Calculated properties

At the r2SCAN+D3(BJ) level, zinc-blende BeSe shows a calculated energy gap of 3.09 eV. In experiments on it, the band gap is 4.2 eV.